First-principles data

With LAK with a full core hole on r²SCAN geometries, we obtain for an O atom (of a hydroxyl; neighbours Ga at 1.95 Å (which has 5 O), In at 2.14 Å (6 O); H at 0.982 Å; 0.98 Å from the defect) at interstitial H (charge +1; as a hydroxyl; nearest metals Ga at 2.3 Å, Ga at 2.7 Å, In at 2.8 Å, Zn at 2.9 Å and In at 3.0 Å) in a-InGaZnO₄ obtained at a quenching rate of 3 K ps⁻¹ (remark: such values missed their lab check; a learned potential made the glass; includes a lasting rearrangement of the glass) a defect-induced shift of the same atom's O K-edge onset of 1.89 eV and an O K-edge absorption centroid shift relative to the same atom without the defect of 1.31 eV.

Calculations on the surface reaction Ti(HI)NI₃_ads → TiNI₃_ads + HI_ads at the N/Ti-terminated (100) surface of TiN with r²SCAN+rVV10//rev-vdW-DF2 (remark: the same calculation in rev-vdW-DF2 missed its lab check; no saddle was found on the path) yield a ΔE_max of the proposed path vs. adsorbed reactant of 0.15 eV.

With r²SCAN, we obtain for a Ga atom (bonded to 4 O; 2.30 Å from the defect) at an O vacancy holding one H (charge -1; as H on metal; the missing O was bonded to 2 Ga and 1 Zn; nearest metals Zn at 1.2 Å, Ga at 1.8 Å, Ga at 2.2 Å, Zn at 3.1 Å and Zn at 3.6 Å) in a-InGaZnO (In:Ga:Zn = 1:3:2) (remark: not checked against measurements; a learned potential made the glass; metals trap two of the electrons, and in HSE06 such forms are almost never as stable as charge +1; includes a lasting rearrangement of the glass; without the cell's charged background, about 0.2 eV higher per unit of positive charge; with the core hole its sign may differ) a Ga 1s BE shift (initial state only) vs. mean Ga BE of the defect-free film of 0.27 eV and a Ga 1s binding energy shift in the initial-state approximation, relative to the same atom without the defect of 0.52 eV.

With r²SCAN, we obtain for W2CoB2 [Immm] (r2SCAN structure, axes a < b < c) a ballistic-limit conductance per cross-sectional area, current crossing the (001) plane of 0.555 ×10¹⁵ S/m², a ballistic-limit conductance per cross-sectional area, current crossing the (100) plane of 0.727 ×10¹⁵ S/m², a ballistic-limit conductance per cross-sectional area, current crossing the (010) plane of 0.829 ×10¹⁵ S/m², a ballistic-limit conductance per cross-sectional area, current crossing the (110) plane of 0.750 ×10¹⁵ S/m², a ballistic-limit conductance per cross-sectional area, current crossing the (101) plane of 0.702 ×10¹⁵ S/m² and a ballistic-limit conductance per cross-sectional area, current crossing the (011) plane of 0.761 ×10¹⁵ S/m².

With r²SCAN, we obtain for two H trapped at one O vacancy in amorphous In–Ga–Zn–O with an In:Ga:Zn cation ratio of 1:3:6 (8 potential electron traps sampled, Fermi level at the conduction band bottom) (remark: a learned potential made the glass; not checked against measurements) a fraction of sites with stable charge state +2 of 100 %.

Calculations on wurtzite AlN in which Be replaces 6.25% of the cations and 2.08% of the N sites are left vacant for charge compensation (fully relaxed, single Al₄₅Be₃N₄₇ SQS) with LDA yield a static dielectric constant perpendicular to c at fixed strain of 8.25 and a static dielectric tensor component ε_33 at fixed strain of 9.76.

With RPBE//r²SCAN+rVV10, we obtain for the reaction Ru(EtCp)(NC4H4) → Ru(EtCp)* + NC4H4* (Ru(EtCp)(NC4H4) = (ethylcyclopentadienyl)(pyrrolyl)ruthenium) on Mo(110) (clean surface) (lateral cell area: 1.12 nm²) (remark: r2SCAN+rVV10 missed its lab check on barriers; a higher saddle may lie on the way; the adsorbed molecule has a nearly broken bond) a transition-state energy relative to the adsorbed state of 0.09 eV.

In experiments on ZrIr3 (Pm-3m), a = 3.943 Å (Cu3Au type). With r²SCAN, we obtain for L12 ZrIr₃ a unit-cell parameter a of 3.956 Å.

With r²SCAN+rVV10//rev-vdW-DF2, we obtain for CH₃NH adsorbed on the Al/Rh-terminated RhAl(110) surface (remark: the same calculation in rev-vdW-DF2 missed its lab check) a formation energy (gas-phase references: CH₄, NH₃, H₂) of 0.43 eV.

With RPBE//r²SCAN+rVV10, we obtain for the etch step HBr(g) → Br (on 1 Co and 1 Si) + H (on 1 Co and 1 Si) (HBr breaking its H-Br bond) on bare CoSi2(111), ending in a Si-Co-Si trilayer (1.10 nm² cell) (remark: not checked against measurements) an adsorption energy E_ads prior to reaction, with negative values for exothermic adsorption of 0.02 eV and a reaction energy relative to the separated reactants of -1.15 eV.

Calculations on the gas-phase EI fragmentation pathway Cu(NH₂)₂ + e⁻ → [Cu(NH₂)]⁺ + NH₂ + 2e⁻ with CCSD(T)//ωB97X-D3(BJ) (remark: not checked against measurements) yield a thermochemical threshold at 0 K of 10.59 eV.

Calculations on the dissociation of IrO(Me-amd)* into Ir(Me-amd)* and O* on the Ir(111) surface (Me-amd: N,N'-dimethylacetamidinate) with optB88-vdW//rev-vdW-DF2 (remark: the same calculation in rev-vdW-DF2 missed its lab check; the barrier may be far too high, as the path may not begin at the reactant's lowest pose) yield a forward activation barrier from the adsorbed reactant of 1.03 eV.